{"formula": "c-indium sesquioxide", "case": "complex of nitrogen at the oxygen position and nitrogen at the oxygen position, charge +3, spin 1/2, about C1 symmetry, nucleus: In with 5 O at 2.09 to 2.20 Å and 1 N at 2.45 Å, 3.25 Å from the atom with the most spin", "xc": "HSE", "quadrupole coupling eQVzz/h of ¹¹⁵In [MHz]": 173, "field-gradient asymmetry η": 0.20, "net spin on the atom (in its Voronoi cell) [electrons]": 0.025, "net s spin on the atom (in its PAW sphere) [electrons]": 0.006, "net p spin on the atom (in its PAW sphere) [electrons]": 0.011, "net d spin on the atom (in its PAW sphere) [electrons]": 0.008}